First-principles data

We ran DFT-PBEsol on neutral Li$_{i}$ in rock-salt tin selenide (tin-rich, 32 atoms/cell) (remark: doubtful: it includes the strain energy of another functional's geometry) and found that its formation enthalpy is -0.69 eV. When Mg$_2$YGa$_4$ (C2/c) is calculated with HISS, the N(E) within ~0.4 eV of E$_F$ is 0.334 states/eV per atom. We ran hybrid DFT (HSE06) on Ag$_8$Sn$_3$(100) (C2/m) (4.5 Å thick) and found that its N(E) within ~0.2 eV of E$_F$ is 0.348 states/eV per atom. When CaRh$_2$Al$_2$(100) (P4/mbm) (11.1 Å thick) is calculated with vdW-DF3-opt1 (remark: doubtful: it includes the strain energy of another functional's geometry), the surface energy per unit area is 1.97 J m-2. We ran TASK on L12 zirconium trialuminide(111) (11.8 Å thick) and found that its N(E) within ~0.2 eV of E$_F$ is 0.238 states/eV per atom. When Pt2AuCu5 (I4/mmm) is calculated with DFT-PBEsol, the N(E) within ~0.4 eV of E$_F$ is 0.440 states/eV per atom. When ordered Ta$_{0.5}$Nb$_{0.5}$P (Pc) is calculated with HSE03, the theoretical HOMO-LUMO energy gap ΔE$_{HL}$ is 0.016 eV. When neutral H$_{i}$ in K$_2$HN$_3$C$_3$O$_3$ (Cmcm) (pure-element reservoirs, 24-atom supercell) is calculated with PBEsol+D3 (remark: doubtful: it includes the strain energy of another functional's geometry), the formation enthalpy is 1.62 eV. When a (11$\bar{2}$0) slab of RbCaCl$_3$ (rubidium calcium chloride) (R3c) (7.5 Å thick) is calculated with hybrid DFT (HSE06), the theoretical energy gap is 6.15 eV. When neutral Cr$_{As}$ in CrAs$_2$ (chromium diarsenide) (Pnn2) (arsenic-rich, 36 atoms/cell) is calculated with DFT-PBEsol, the formation enthalpy is 2.93 eV. When the (010) surface of Mg2Y3Au3In (Amm2) (19.5 Å film) is calculated with r2SCAN+D3(BJ)+SOC (remark: doubtful: it includes the strain energy of another functional's geometry), the surface energy per unit area is 1.67 J m-2. When Mg$_2$CrCo$_3$S$_8$ (R$\bar{3}$m) is calculated with DFT (r2SCAN) (remark: not the ground state), the a-axis lattice constant is 6.967 Å and the c lattice constant is 17.15 Å.